Calculated properties

We ran HSE06 on r2SCAN geometries on an In atom (with a share of the trapped electrons; neighbours O at 2.11, 2.14, 2.16 and 2.16 Å; nearest metal In at 2.80 Å; 5.32 Å from the defect) at interstitial H (charge -1; as a hydroxyl; nearest metals Ga at 2.4 Å, Ga at 2.6 Å, Zn at 2.6 Å, In at 2.7 Å and In at 2.8 Å) in amorphous mixed oxide of indium, gallium and zinc in the atomic proportions 5:1:3 (remark: such values missed their lab check, which had only other elements; a learned potential made the glass; it may ionize in a larger cell; metals trap two of the electrons, and in HSE06 such forms are almost never as stable as charge +1; includes a lasting rearrangement of the glass) and found that its ¹¹⁵In NMR quadrupolar coupling parameter C_Q is 227 MHz and its EFG tensor asymmetry is 0.28. When B on Ga's site next to a vacancy of Ga in wurtzite GaN (P63mc) (charge 0, spin 3/2, about C1 symmetry, nucleus: Ga with 4 N at 1.93 to 1.99 Å, 1.99 Å from the atom with the most spin) is calculated with HSE06 (remark: the isotropic part lacks core polarization), the ⁶⁹Ga A-tensor eigenvalue of least magnitude is -31.4 MHz, the intermediate-magnitude principal value of the ⁶⁹Ga hyperfine tensor is -32.4 MHz and the largest-magnitude principal value of the ⁶⁹Ga hyperfine tensor is -33.5 MHz. When the reaction O-H* + RuO4 → O-RuO3(OH)* on non-crystalline Ta<sub>2</sub>O<sub>5</sub> with 4.7 surface OH groups per square nanometer (1.27 nm² cell) is calculated with rev-vdW-DF2//r2SCAN+rVV10 (remark: r2SCAN+rVV10 missed its lab check on barriers; a lower path may exist; one patch of a glass that a learned potential made; the slab has a lower form), the transition-state energy relative to the adsorbed state is 1.39 eV and the transition-state energy referenced to the reactants at infinite separation is 0.86 eV. When Si<sub>2</sub>H<sub>6</sub>* → 2 SiH<sub>3</sub>* on N(CH<sub>3</sub>)<sub>2</sub>-precovered Mo(110) (4.5 N(CH<sub>3</sub>)<sub>2</sub>/nm²) (1.12 nm² cell) is calculated with RPBE//rev-vdW-DF2 (remark: not checked against measurements; it may split as it lands; the layer rearranges into a higher form than its reference, and a lower one may exist), the ΔE of reaction with adsorbates at infinite separation is -1.46 eV. When a Ga atom (bonded to 4 O; 3.81 Å from the defect) at an O vacancy (charge 0; the missing O was bonded to 4 Ga; nearest metals Ga at 1.3 Å, Ga at 1.6 Å, Ga at 2.3 Å, Ga at 2.3 Å and Ga at 3.4 Å) in amorphous In-Ga oxide (In:Ga = 1:5) is calculated with LAK on r2SCAN geometries (remark: such values missed their lab check; a learned potential made the glass), the ⁷¹Ga C_Q is 22.5 MHz. When the reaction aniline → NHPh* + H* (by N-H scission) on wurtzite-type CoO(0001) surface with a bridging OH coverage of 5.7 nm⁻² (model of the native oxide of Co) (1.40 nm² cell) is calculated with r2SCAN+rVV10, the product-state length of the newly formed H–O bond is 1.02 Å and the product-state length of the newly formed N–Co bond is 2.00 Å. When the reaction MoOCl4 → MoOCl3* + Cl* at a full inhibitor layer of aniline (bound by aniline → C6H6N* + ½ H2; 4.5 per nm²) on TiN (100), bare (1.78 nm² cell) is calculated with optB88-vdW//r2SCAN+rVV10 (remark: not checked against measurements; other bonds change too), the ΔE<sub>rxn</sub> (separated reactants → adsorbed products) is -0.88 eV. When the second transition state in the aqueous cleavage of the Ge-Si bond of GeH-Si at a corner of a ten-atom cage cut from silicon and capped with H, as on a (111) face, with Si elsewhere (a cluster model of SiGe) by F⁻ (3 further explicit waters, etchant at 1 mol/L, direct path with no adduct; at this point: H transfer) is calculated with B3LYP-D4/C-PCM, the Ge–Si(leaving group) distance is 4.335 Å and the imaginary frequency (absolute value) is 972 cm^-1. When PtHg (P4/mmm) (r2SCAN structure) is calculated with GGA-PBEsol, the resistivity–mean free path product for transport along a, constant-λ approximation is 15.0 ×10⁻¹⁶ Ω m², the c-axis ρ₀λ figure of merit in the constant-mean-free-path approximation is 8.68 ×10⁻¹⁶ Ω m² and the resistivity scaling figure of merit ρλ (constant-λ approximation, from orientation-averaged σ) is 12.1 ×10⁻¹⁶ Ω m². When O on P's site next to a vacancy of Ga in zinc-blende GaP (F-43m) (in its lowest form at each charge) is calculated with DD-r2SCAN (remark: not checked against measurements), the lowest principal value of the defect elastic dipole, q = -2, Fermi energy at the valence-band maximum (expansion positive) is -16.1 eV, the second-largest principal value of the elastic dipole tensor P<sub>ij</sub> at q = -2 with the Fermi level at the valence band edge (positive sign for expansion) is -16.1 eV and the largest eigenvalue of the defect force-dipole tensor at charge -2, with the Fermi level at the valence band edge (positive when the defect expands the lattice) is -8.6 eV. When an ordered alloy with Cd substituting for 1 of 8 Al atoms in AlN (P6<sub>3</sub>mc) (wurtzite structure, neutral Al7CdN8 cell of symmetry P3m1, in shear on (10-10) along [-12-10], other stresses relaxed) is calculated with r²SCAN, the strain energy at 1.4% shear strain is 0.5 meV atom⁻¹, the strain energy at 3.5% shear strain is 3.4 meV atom⁻¹, the strain energy at 7% shear strain is 14.2 meV atom⁻¹, the strain energy at 10.5% shear strain is 32.7 meV atom⁻¹, the strain energy at 14% shear strain is 58.4 meV atom⁻¹ and the strain energy at 17.5% shear strain is 90.3 meV atom⁻¹. We ran r2SCAN + Landauer transport on the (30-31)[1-210] STGB in hcp Ru (remark: this method missed its lab check; a lower structure may exist; may not be converged) and found that its areal resistance is 0.698 fΩ m², its mean electron reflectivity is 50.5 % and its conductance per area from the Landauer formula is 0.7238 ×10¹⁵ S/m². When the gas-phase oxidative addition Pt(CH3)2(cod) + CH4 → PtH(CH3)3(cod) (cod: 1,5-cyclooctadiene) is calculated with ωB97X-D3(BJ) (remark: the path may end in a higher isomer of the product), the entropy of reaction at 298 K and 1 bar is -153.4 J/(mol K) and the zero-point energy correction to the reaction enthalpy is 10.3 kJ mol⁻¹. When SiCl<sub>3</sub> transfer from adsorbed cyclo[CH(SiCl<sub>3</sub>)CHCHCHCH] to the Si-terminated PtSi(011) surface (indexed with b < a < c) to leave adsorbed Cp is calculated with harmonic transition-state theory on optB88-vdW//rev-vdW-DF2 (remark: the same calculation in rev-vdW-DF2 missed its lab check on barriers; only an estimate, as no saddle converged), the log10 k<sub>fwd</sub> (s⁻¹) at 200 °C is -9.2, the log10 k<sub>fwd</sub> (s⁻¹) at 300 °C is -5.3, the log10 k<sub>fwd</sub> (s⁻¹) at 400 °C is -2.6, the log10 of the reverse rate constant in s⁻¹ at 300 °C, per site at unit coverages is -5.5 and the log₁₀ of the surface reaction probability per collision from the gas phase at 300 °C is -5.8. When a thallium substitutional in Si (charge 0, spin 1/2, about C3v symmetry, nucleus: Si with 4 Si at 2.35 to 2.36 Å, 3.71 Å from the atom with the most spin, mean of 3 alike) is calculated with DD-PBE0 on HSE06 geometries (remark: probably depends on the cell's size), the Voronoi spin population of the atom is 0.028 electrons. We ran r²SCAN on the (111) ISF in ZnSe (F-43m) (under 3% tensile strain along the plane's normal, counting the work against that constant stress) (remark: not checked against measurements) and found that its planar fault energy is 12.3 mJ/m².